When Cr2Mo4O9 (space group P-3c1) is calculated with HSE, the formation enthalpy is -1.91 eV/atom.
When Sr3Mo2Al3 (space group Pmm2) is calculated with r²SCAN, the formation enthalpy is -0.17 eV/atom.
When CoFeNb2 (space group R-3m, #166) is calculated with r²SCAN, the formation enthalpy is -0.05 eV/atom.
We ran r2SCAN+U on Ti3Al2O5 (space group P-1, #2) and found that its formation enthalpy is -2.66 eV/atom.
We ran r2SCAN+U on Cu2MnSiO4 (space group I-42m) and found that its formation enthalpy is -1.81 eV/atom.
When Al4GeC2 (space group P63/mmc) is calculated with r²SCAN, the formation enthalpy is -0.04 eV/atom.
We ran r2SCAN+U on SrFe4O7 (space group P63/m) and found that its formation enthalpy is -1.96 eV/atom.
We ran r²SCAN on SrCaMoTe4 (space group Cmme) and found that its formation enthalpy is -1.08 eV/atom.
We ran r2SCAN+U on SrMnC2O6 (space group P-31c, #163) and found that its formation enthalpy is -2.18 eV/atom.
When ScB3S6 (space group P63/m, #176) is calculated with r2SCAN+rVV10, the formation enthalpy is -0.87 eV/atom.
When AgAsSe3 (space group Pna21, #33) is calculated with r2SCAN+rVV10, the formation enthalpy is -0.08 eV/atom.
When Nb3Ge5 (space group P-4n2, #118) is calculated with r²SCAN, the formation enthalpy is -0.22 eV/atom.
When Ca3P2 (phase not stated) is measured, the formation enthalpy is -506.5 kJ/mol (298 K, relative to white phosphorus). When Ca3P2 (space group Pnma, #62) is calculated with r²SCAN, the formation enthalpy is -1.33 eV/atom.
We ran r2SCAN+rVV10 on CoSb2Te5 (space group P-3) and found that its formation enthalpy is -0.11 eV/atom.
When MnBeO2 (space group Pca21, #29) is calculated with r2SCAN+U, the formation enthalpy is -2.45 eV/atom.
When SnNi2O4 (space group Cmmm, #65) is calculated with r2SCAN+U, the formation enthalpy is -1.41 eV/atom.